Computed values

formula & space group & case & method & remark & result \\
\hline
GaMnPt2 & Fm-3m, no. 225 & lattice fixed to that of Co2MnGa & r2SCAN & - & near-Fermi-level density of states (DOS, window half-width ≈ 0.2 eV) 0.424 states/eV per atom; average vF 6.483 10⁵ m/s; near-EF spin polarization -24.92 %; c11 432.9 GPa; c12 649.2 GPa; c44 236.5 GPa \\
Cd5STe4 & I4/mmm, no. 139 & - & vdW-DF-C09 & - & near-Fermi-level density of states (DOS, window half-width ≈ 0.2 eV) 0.348 states/eV per atom \\
AsBaMnP & I4/mmm, no. 139 & (110) in-plane biaxial strain of +0.8% & PBEsol & doubtful & near-Fermi-level density of states (DOS, window half-width ≈ 0.2 eV) 0.399 states/eV per atom; E_strained − E_unstrained 1.159 meV atom⁻¹ \\
Ti3PtSi4 & Pm & +2% biaxial strain in the (001) plane, other dimensions held & PBE & - & near-Fermi-level density of states (DOS, window half-width ≈ 0.2 eV) 0.653 states/eV per atom \\